Calculated properties

Q: What does PBE give for the (11-20) surface of ScAlO3 [R3c, rhombohedral] (7.6 Å thick)?
A: The ionisation energy is 6.5 eV.

Q: What does PBEsol give for the (010) surface of polar orthorhombic ZrO2 (5.1 Å thick)?
A: The ionisation energy is 7.3 eV.

Task: estimate the r2SCAN result for a sheet of WSSe [P-3m1] (2 layers).
Answer: ionisation energy 5.8 eV

Task: estimate the PBE result for a 2D form of Sc2Ge2S5 [P-3m1, trigonal] (1L nanosheet).
Answer: ionisation energy 6.1 eV

Task: estimate the HSE06@PBE result for a (11-20) surface slab of InGaAlAs3 (~8 Å thick, indexed on the ordered crystal's axes, outermost As replaced by Sb).
Answer: ionisation energy 5.3 eV

Task: estimate the AM05 result for the (100) surface of CuNbO3 [C2/m] (5.1 Å film).
Answer: ionisation energy 6.2 eV

Task: estimate the LDA result for the (001) surface of Ba2MnO3 [C2/c, monoclinic] (19.0 Å thick) (remark: not the ground state).
Answer: ionisation energy 1.9 eV

Task: estimate the LDA result for the (100) surface of SiGeN2O [P21] (14.3 Å film).
Answer: ionisation energy 7.0 eV

Q: What does PBEsol give for the (001) surface of low cristobalite (SiO2) (5.2 Å thick)?
A: The ionisation energy is 7.9 eV.
Experiment gives SiO2 (amorphous) an ionisation energy of 9.4 eV.

Task: estimate the LDA result for the (110) surface of MgO [Fm-3m, cubic] (8.8 Å thick).
Answer: ionisation energy 4.9 eV
In experiments on MgO (Fm-3m), the ionisation energy is 6.7 eV (MIES).

Q: What does PBEsol give for the (001) surface of LaNbO4 [I41/a] (14.7 Å film)?
A: The ionisation energy is 6.7 eV.

Task: estimate the LDA result for the (11-20) surface of In2Al3P2As3 [R3m, rhombohedral] (8.1 Å thick).
Answer: ionisation energy 5.5 eV